Computed values

We ran LDA on the (100) surface of In3Se2 (Fdd2) (12.1 Å film) (remark: doubtful) and found that its work function Φ is 4.86 eV.
We ran PBEsol on a (100)-oriented tetragonal PdWNb6 surface (I4/mmm) (4.6 Å film) and found that its work function Φ is 4.37 eV.